Simulation summary

When ZrHf2CaN4 [#166] is calculated with r2SCAN meta-GGA, the average volume per atom is 12 A^3/atom.
We ran r2SCAN meta-GGA on the (001) surface of Hf8ON2 [C2/m] and found that its WF is 3.9 eV.
When TiAlLaBaO6 [#131] is calculated with r2SCAN meta-GGA, the average volume per atom is 12 A^3/atom.
We ran r2SCAN meta-GGA on Li2TaO3 [Immm] and found that its ΔE_f is -2.6 eV per atom.
When Li2Mg2Hf3N6 [R-3m] is calculated with r²SCAN, harmonic, the r2SCAN frequency of the lowest optical mode at Γ (negative values denote imaginary frequencies) is 56 cm-1, the maximum Γ-point phonon frequency ω_max (r²SCAN, no non-analytic term correction) is 706 cm-1, the lowest wavenumber of the cell-doubling phonons calculated with r2SCAN (negative if imaginary) is 35 cm-1, the most negative vibrational frequency with the r2SCAN meta-GGA (0 if all frequencies are real) is 0 cm-1, the upper limit of the r2SCAN phonon spectrum is 716 cm-1 and the avg. phonon freq. (DFT, r2SCAN) is 386 cm-1.
We ran r2SCAN meta-GGA on Nb2In4Ga [P4/mbm] and found that its average volume per atom is 21 A^3/atom.
We ran r2SCAN meta-GGA on Hf2CrN4 [#55] and found that its modulus of rigidity (G) is 127 GPa and its elastic modulus is 326 GPa.
When Ca4Mg3Zn8OsC16O48 [#148] (spin-paired calculation) is calculated with r2SCAN meta-GGA, the density is 3.96 g cm⁻³ and the cohesive energy is 5.49 eV per atom.
When Hf3Y2N6 [#12] is calculated with r2SCAN meta-GGA, the ΔE_f is -1.8 eV per atom.
We ran r2SCAN meta-GGA on neutral V_Al in Al16Mg10Ca7Te40 [#146] (in the aluminum-rich limit) and found that its formation enthalpy is 0.8 eV.
When Hf3Ge [#86] is calculated with r2SCAN meta-GGA, the average vacancy-set energy is 2.59 eV.
When CoZrH3 [#63] is calculated with r2SCAN meta-GGA, the modulus of rigidity (G) is 84 GPa and the elastic modulus is 212 GPa.
We ran r²SCAN+U ΔSCF, scaled to measurement on Al2Ca3Si3O12 [#230] and found that its estimated position of the lowest-energy 4f–5d absorption of divalent europium is 1.92 eV.
We ran r²SCAN+rVV10 on the (001) surface of KTl3F4 [P4/nmm] and found that its surface formation energy is 0.1 J m⁻².
We ran HSE06 hybrid DFT on Hf2Tm2O7 [#40] (remark: 4f moments left out) and found that its magnetic moment is 0.0 Bohr magnetons per atom.
When orthorhombic BaCl2 [Pnma] is calculated with r²SCAN+rVV10, the magnetic moment is 0.0 Bohr magnetons per atom.